Relaxed structures from a DFT study of HCOOH adsorbed on Rh(211) precovered with 1.7 acac per nm²

They can include metastable forms and reference structures, such as a clean host or a free molecule. Learned potentials proposed many of the starting structures, and made any amorphous part.

A slab (C16H23O8Rh120), relaxed in rev-vdW-DF2 with the first 60 atoms held:
167
Lattice="13.4753 0 0 -2.6951 13.2031 0 0 0 25" pbc="T T F"
Rh 6.738 0 6
Rh -0.27 1.32 6
Rh 6.199 2.641 6
Rh -0.808 3.961 6
Rh 5.66 5.281 6
Rh -1.347 6.601 6
Rh 5.121 7.922 6
Rh -1.887 9.242 6
Rh 4.582 10.562 6
Rh -2.426 11.883 6
Rh 2.156 0.44 6.778
Rh 8.624 1.76 6.778
Rh 1.617 3.081 6.778
Rh 8.085 4.401 6.778
Rh 1.078 5.721 6.778
Rh 7.546 7.042 6.778
Rh 0.539 8.362 6.778
Rh 7.007 9.682 6.778
Rh 0 11.002 6.778
Rh 6.468 12.323 6.778
Rh 11.05 0.88 7.556
Rh 4.043 2.2 7.556
Rh 10.511 3.521 7.556
Rh 3.504 4.841 7.556
Rh 9.972 6.161 7.556
Rh 2.965 7.482 7.556
Rh 9.433 8.802 7.556
Rh 2.426 10.122 7.556
Rh 8.894 11.443 7.556
Rh 1.887 12.763 7.556
Rh 0 0 8.334
Rh 6.468 1.32 8.334
Rh -0.539 2.641 8.334
Rh 5.929 3.961 8.334
Rh -1.078 5.281 8.334
Rh 5.39 6.601 8.334
Rh -1.617 7.922 8.334
Rh 4.851 9.242 8.334
Rh -2.156 10.562 8.334
Rh 4.312 11.883 8.334
Rh 8.894 0.44 9.112
Rh 1.887 1.76 9.112
Rh 8.355 3.081 9.112
Rh 1.347 4.401 9.112
Rh 7.816 5.721 9.112
Rh 0.808 7.042 9.112
Rh 7.277 8.362 9.112
Rh 0.27 9.682 9.112
Rh 6.738 11.002 9.112
Rh -0.269 12.323 9.112
Rh 4.312 0.88 9.89
Rh 10.78 2.2 9.89
Rh 3.773 3.521 9.89
Rh 10.241 4.841 9.89
Rh 3.234 6.161 9.89
Rh 9.702 7.482 9.89
Rh 2.695 8.802 9.89
Rh 9.163 10.122 9.89
Rh 2.156 11.443 9.89
Rh 8.624 12.763 9.89
Rh 6.182 2.637 10.644
Rh 12.113 6.596 10.645
Rh 11.568 9.24 10.645
Rh 4.032 13.197 10.646
Rh 13.185 1.315 10.654
Rh 12.64 3.957 10.655
Rh 5.632 5.28 10.653
Rh 5.096 7.918 10.651
Rh 4.56 10.557 10.655
Rh 11.023 11.883 10.656
Rh 2.134 0.44 11.394
Rh 8.616 1.749 11.414
Rh 1.587 3.076 11.404
Rh 8.064 4.394 11.394
Rh 1.05 5.709 11.408
Rh 7.52 7.04 11.393
Rh 0.524 8.36 11.394
Rh 6.979 9.682 11.397
Rh -0.029 11.001 11.393
Rh 6.442 12.323 11.43
Rh 11.049 0.873 12.204
Rh 4.038 2.205 12.204
Rh 10.516 3.532 12.236
Rh 9.976 6.167 12.18
Rh 2.964 7.47 12.197
Rh 9.43 8.808 12.208
Rh 2.427 10.148 12.209
Rh 8.895 11.431 12.244
Rh 1.89 12.774 12.177
Rh 3.502 4.826 12.25
Rh 0.018 0.007 13.038
Rh 6.491 1.334 12.984
Rh -0.54 2.644 13.026
Rh 5.939 3.96 13.007
Rh 12.389 5.286 13.037
Rh 5.402 6.601 13.04
Rh -1.584 7.932 12.993
Rh 4.845 9.233 13.045
Rh -2.153 10.566 13.009
Rh 4.3 11.881 13.023
Rh 1.862 1.761 13.692
Rh 8.352 3.102 13.683
Rh 1.328 4.397 13.706
Rh 7.793 5.722 13.673
Rh 0.796 7.041 13.696
Rh 7.248 8.355 13.688
Rh 0.264 9.692 13.689
Rh 6.712 10.961 13.688
Rh -0.291 12.32 13.678
Rh 8.869 0.448 13.763
Rh 4.326 0.862 14.435
Rh 9.72 7.473 14.437
Rh 2.628 8.795 14.399
Rh 10.777 2.2 14.451
Rh 3.766 3.486 14.486
Rh 10.19 4.86 14.501
Rh 3.21 6.176 14.467
Rh 9.151 10.086 14.487
Rh 2.111 11.435 14.505
Rh 8.569 12.742 14.488
H 4.878 7.996 15.588
O 8.362 0.183 15.828
H 7.105 2.965 16.173
H -0.966 9.449 16.211
H 6.23 0.789 16.33
H -1.959 10.936 16.302
C 5.184 1.115 16.367
O 10.803 1.847 16.424
H 6.063 4.413 16.382
O 9.919 5.388 16.433
H 11.56 7.321 16.394
C 10.526 7.683 16.398
O 1.961 12.003 16.445
C 4.207 0.057 16.511
C 11.334 0.645 16.521
H -0.077 1.239 16.488
C 4.988 2.55 16.478
C 9.514 6.653 16.511
C 10.374 9.121 16.492
C 6.391 12.607 16.512
C 7.845 12.63 16.518
O 3.834 3.137 16.555
H 7.418 6.24 16.632
O 3.485 6.292 16.579
O 5.021 7.976 16.593
O 9.237 9.743 16.573
C 6.23 3.376 16.703
C -1.838 9.918 16.696
H -0.567 12.778 16.671
H 8.311 11.778 17.022
C 12.734 0.595 17.083
H 2.52 1.279 17.095
C 8.164 6.873 17.134
H 7.856 7.924 17.08
H 10.435 12.775 17.1
C 2.86 0.238 17.154
C 4.269 7.055 17.15
H 6.099 10.592 17.159
H 4.619 11.613 17.219
C 5.703 11.596 17.387
H 6.464 3.369 17.783
H -1.633 9.979 17.78
H 12.714 0.992 18.113
H 8.218 6.561 18.193
H 4.392 7.011 18.244
H 0.243 13.143 18.215
H 5.93 11.795 18.447

A slab (C16H23O8Rh120), relaxed in rev-vdW-DF2 with the first 60 atoms held:
167
Lattice="13.4753 0 0 -2.6951 13.2031 0 0 0 25" pbc="T T F"
Rh 6.738 0 6
Rh -0.27 1.32 6
Rh 6.199 2.641 6
Rh -0.808 3.961 6
Rh 5.66 5.281 6
Rh -1.347 6.601 6
Rh 5.121 7.922 6
Rh -1.887 9.242 6
Rh 4.582 10.562 6
Rh -2.426 11.883 6
Rh 2.156 0.44 6.778
Rh 8.624 1.76 6.778
Rh 1.617 3.081 6.778
Rh 8.085 4.401 6.778
Rh 1.078 5.721 6.778
Rh 7.546 7.042 6.778
Rh 0.539 8.362 6.778
Rh 7.007 9.682 6.778
Rh 0 11.002 6.778
Rh 6.468 12.323 6.778
Rh 11.05 0.88 7.556
Rh 4.043 2.2 7.556
Rh 10.511 3.521 7.556
Rh 3.504 4.841 7.556
Rh 9.972 6.161 7.556
Rh 2.965 7.482 7.556
Rh 9.433 8.802 7.556
Rh 2.426 10.122 7.556
Rh 8.894 11.443 7.556
Rh 1.887 12.763 7.556
Rh 0 0 8.334
Rh 6.468 1.32 8.334
Rh -0.539 2.641 8.334
Rh 5.929 3.961 8.334
Rh -1.078 5.281 8.334
Rh 5.39 6.601 8.334
Rh -1.617 7.922 8.334
Rh 4.851 9.242 8.334
Rh -2.156 10.562 8.334
Rh 4.312 11.883 8.334
Rh 8.894 0.44 9.112
Rh 1.887 1.76 9.112
Rh 8.355 3.081 9.112
Rh 1.347 4.401 9.112
Rh 7.816 5.721 9.112
Rh 0.808 7.042 9.112
Rh 7.277 8.362 9.112
Rh 0.27 9.682 9.112
Rh 6.738 11.002 9.112
Rh -0.269 12.323 9.112
Rh 4.312 0.88 9.89
Rh 10.78 2.2 9.89
Rh 3.773 3.521 9.89
Rh 10.241 4.841 9.89
Rh 3.234 6.161 9.89
Rh 9.702 7.482 9.89
Rh 2.695 8.802 9.89
Rh 9.163 10.122 9.89
Rh 2.156 11.443 9.89
Rh 8.624 12.763 9.89
Rh 6.178 2.641 10.648
Rh 12.647 3.957 10.642
Rh 12.113 6.602 10.645
Rh 13.179 1.314 10.655
Rh 5.637 5.289 10.657
Rh 5.101 7.925 10.651
Rh 11.564 9.241 10.656
Rh 4.563 10.56 10.651
Rh 11.035 11.877 10.652
Rh 4.027 13.2 10.651
Rh 2.136 0.437 11.391
Rh 8.608 1.751 11.392
Rh 1.583 3.072 11.401
Rh 8.059 4.405 11.389
Rh 1.063 5.714 11.392
Rh 7.516 7.069 11.444
Rh 0.519 8.363 11.395
Rh 6.981 9.689 11.436
Rh -0.024 10.999 11.389
Rh 6.447 12.306 11.431
Rh 11.046 0.882 12.24
Rh 4.044 2.208 12.21
Rh 10.511 3.524 12.173
Rh 3.508 4.824 12.238
Rh 9.972 6.164 12.194
Rh 2.973 7.465 12.202
Rh 9.444 8.795 12.241
Rh 2.429 10.146 12.212
Rh 8.896 11.43 12.188
Rh 1.887 12.771 12.187
Rh 6.463 1.333 13.002
Rh 12.911 2.649 13.032
Rh 5.946 3.965 13.025
Rh -1.047 5.288 12.996
Rh 5.399 6.609 13.047
Rh -1.589 7.928 13.009
Rh 4.837 9.248 12.989
Rh 4.309 11.899 13.024
Rh -2.679 13.2 13.011
Rh 11.292 10.553 13.056
Rh 8.872 0.476 13.685
Rh 1.821 1.761 13.675
Rh 8.324 3.082 13.674
Rh 1.336 4.396 13.695
Rh 7.803 5.702 13.682
Rh 0.793 7.043 13.684
Rh 0.266 9.697 13.694
Rh -0.318 12.297 13.678
Rh 7.269 8.335 13.754
Rh 6.67 11.043 13.858
Rh 4.231 0.839 14.441
Rh 10.252 4.827 14.419
Rh 2.624 8.785 14.413
Rh 10.717 2.228 14.502
Rh 3.737 3.494 14.471
Rh 3.207 6.179 14.464
Rh 9.763 7.429 14.473
Rh 9.183 10.02 14.504
Rh 2.115 11.445 14.492
Rh 8.662 12.847 14.464
H 5.585 5.859 15.53
O 7.479 9.161 15.735
H 4.862 8.702 15.831
C 6.517 10.087 15.877
H 7.179 0.848 16.026
C 6.817 11.484 16.034
O 9.275 11.497 16.024
H -0.559 7.122 16.168
H 12.112 4.85 16.349
O 2.622 12.149 16.325
C 5.138 0.27 16.367
O 10.571 2.826 16.444
C 11.059 5.154 16.357
C 5.205 9.576 16.412
H 4.432 10.357 16.398
H 5.968 12.085 16.373
C 8.113 12.087 16.36
C 3.776 0.752 16.542
O 4.06 3.162 16.533
C 10.102 4.077 16.502
O 5.683 5.807 16.54
C 10.833 6.593 16.476
O 9.657 7.139 16.539
H 8.024 3.564 16.642
O 3.436 6.174 16.582
H -1.64 8.5 16.566
C 6.356 1.076 16.725
C 3.315 2.113 16.679
H 6.147 2.152 16.702
H 1.215 1.538 16.779
C -1.429 7.442 16.766
H 0.334 13.182 16.75
H 1.531 3.306 16.852
C 8.744 4.241 17.126
H 8.384 5.274 17.058
C 4.526 5.956 17.129
C 1.895 2.316 17.155
H 11.824 0.398 17.499
H 10.05 0.559 17.489
H 5.366 9.252 17.456
C 8.184 13.043 17.519
H 6.677 0.789 17.744
H -1.165 7.323 17.832
H 8.815 3.951 18.19
H 4.593 5.885 18.225
H 1.892 2.264 18.259
H 8.129 12.472 18.463

A slab (C16H23O8Rh120), relaxed in rev-vdW-DF2 with the first 60 atoms held:
167
Lattice="13.4753 0 0 -2.6951 13.2031 0 0 0 25" pbc="T T F"
Rh 6.738 0 6
Rh -0.27 1.32 6
Rh 6.199 2.641 6
Rh -0.808 3.961 6
Rh 5.66 5.281 6
Rh -1.347 6.601 6
Rh 5.121 7.922 6
Rh -1.887 9.242 6
Rh 4.582 10.562 6
Rh -2.426 11.883 6
Rh 2.156 0.44 6.778
Rh 8.624 1.76 6.778
Rh 1.617 3.081 6.778
Rh 8.085 4.401 6.778
Rh 1.078 5.721 6.778
Rh 7.546 7.042 6.778
Rh 0.539 8.362 6.778
Rh 7.007 9.682 6.778
Rh 0 11.002 6.778
Rh 6.468 12.323 6.778
Rh 11.05 0.88 7.556
Rh 4.043 2.2 7.556
Rh 10.511 3.521 7.556
Rh 3.504 4.841 7.556
Rh 9.972 6.161 7.556
Rh 2.965 7.482 7.556
Rh 9.433 8.802 7.556
Rh 2.426 10.122 7.556
Rh 8.894 11.443 7.556
Rh 1.887 12.763 7.556
Rh 0 0 8.334
Rh 6.468 1.32 8.334
Rh -0.539 2.641 8.334
Rh 5.929 3.961 8.334
Rh -1.078 5.281 8.334
Rh 5.39 6.601 8.334
Rh -1.617 7.922 8.334
Rh 4.851 9.242 8.334
Rh -2.156 10.562 8.334
Rh 4.312 11.883 8.334
Rh 8.894 0.44 9.112
Rh 1.887 1.76 9.112
Rh 8.355 3.081 9.112
Rh 1.347 4.401 9.112
Rh 7.816 5.721 9.112
Rh 0.808 7.042 9.112
Rh 7.277 8.362 9.112
Rh 0.27 9.682 9.112
Rh 6.738 11.002 9.112
Rh -0.269 12.323 9.112
Rh 4.312 0.88 9.89
Rh 10.78 2.2 9.89
Rh 3.773 3.521 9.89
Rh 10.241 4.841 9.89
Rh 3.234 6.161 9.89
Rh 9.702 7.482 9.89
Rh 2.695 8.802 9.89
Rh 9.163 10.122 9.89
Rh 2.156 11.443 9.89
Rh 8.624 12.763 9.89
Rh 6.182 2.637 10.644
Rh 12.113 6.596 10.645
Rh 11.568 9.239 10.645
Rh 4.031 13.197 10.646
Rh 13.185 1.315 10.654
Rh 12.64 3.957 10.655
Rh 5.632 5.279 10.653
Rh 5.096 7.918 10.651
Rh 4.56 10.557 10.655
Rh 11.023 11.883 10.656
Rh 2.134 0.44 11.393
Rh 8.615 1.749 11.414
Rh 1.586 3.077 11.404
Rh 8.065 4.393 11.394
Rh 1.05 5.709 11.408
Rh 7.52 7.039 11.393
Rh 0.524 8.361 11.394
Rh 6.979 9.681 11.397
Rh -0.03 11.001 11.394
Rh 6.442 12.323 11.43
Rh 11.049 0.873 12.203
Rh 4.037 2.207 12.204
Rh 10.516 3.531 12.236
Rh 9.976 6.167 12.18
Rh 2.964 7.47 12.197
Rh 9.431 8.807 12.208
Rh 2.427 10.149 12.209
Rh 8.895 11.431 12.242
Rh 1.89 12.773 12.177
Rh 3.502 4.826 12.252
Rh 0.018 0.007 13.037
Rh 6.49 1.333 12.984
Rh -0.541 2.645 13.026
Rh 5.941 3.959 13.007
Rh 12.388 5.287 13.037
Rh 5.402 6.601 13.039
Rh -1.584 7.932 12.992
Rh 4.845 9.232 13.045
Rh -2.154 10.566 13.009
Rh 4.301 11.88 13.023
Rh 1.862 1.761 13.691
Rh 8.353 3.101 13.683
Rh 1.326 4.398 13.706
Rh 7.793 5.721 13.673
Rh 0.795 7.042 13.696
Rh 7.248 8.355 13.688
Rh 0.265 9.694 13.689
Rh 6.712 10.96 13.688
Rh -0.292 12.319 13.679
Rh 8.868 0.448 13.762
Rh 4.322 0.863 14.432
Rh 9.722 7.472 14.439
Rh 2.628 8.795 14.399
Rh 10.777 2.197 14.454
Rh 3.768 3.486 14.487
Rh 10.19 4.858 14.5
Rh 3.211 6.177 14.468
Rh 9.149 10.086 14.485
Rh 2.112 11.437 14.508
Rh 8.564 12.74 14.489
H 4.871 8.025 15.584
O 8.353 0.191 15.824
H 7.06 3.039 16.176
H -0.937 9.397 16.218
H 6.224 0.836 16.323
H -1.909 10.899 16.278
C 5.172 1.144 16.36
O 10.829 1.825 16.422
H 5.99 4.461 16.415
O 9.897 5.378 16.432
H 11.56 7.29 16.4
C 10.531 7.665 16.403
O 1.988 12.021 16.444
C 4.214 0.069 16.509
C 11.339 0.613 16.515
H -0.064 1.174 16.493
C 4.951 2.577 16.475
C 9.506 6.648 16.51
C 10.398 9.103 16.494
C 6.372 12.62 16.523
C 7.826 12.611 16.512
O 3.786 3.141 16.556
O 3.494 6.306 16.578
H 7.405 6.26 16.623
O 5.015 8.004 16.59
O 9.27 9.742 16.57
C 6.178 3.422 16.715
C -1.804 9.887 16.69
H -0.551 12.754 16.678
H 8.279 11.753 17.018
C 12.735 0.536 17.082
H 2.508 1.265 17.09
C 8.157 6.882 17.131
C 4.271 7.077 17.148
H 7.863 7.936 17.079
H 10.419 12.71 17.093
C 2.866 0.23 17.154
H 6.017 10.629 17.199
H 4.584 11.708 17.296
C 5.671 11.65 17.432
H 6.414 3.398 17.795
H -1.605 9.964 17.774
H 12.719 0.927 18.114
H 8.204 6.565 18.188
H 4.395 7.036 18.242
H 0.257 13.144 18.217
H 5.941 11.846 18.483
